Calculated properties

CaY2Zn3 (#123) by r²SCAN -> absorption of a small sphere in water (400 to 700 nm) 19 μm²/μm³, absorption of a small sphere in water (700 to 1350 nm) 7.4 μm²/μm³
Mg2Ir2Si (#127) by r²SCAN -> absorption of a small sphere in water (400 to 700 nm) 20 μm²/μm³, absorption of a small sphere in water (700 to 1350 nm) 4.3 μm²/μm³
ZrPtCuZn (#216) by r²SCAN -> absorption of a small sphere in water (400 to 700 nm) 15 μm²/μm³, absorption of a small sphere in water (700 to 1350 nm) 7.0 μm²/μm³
Ti2RhIr (Cmmm) by r²SCAN -> absorption of a small sphere in water (400 to 700 nm) 9.7 μm²/μm³, absorption of a small sphere in water (700 to 1350 nm) 4.9 μm²/μm³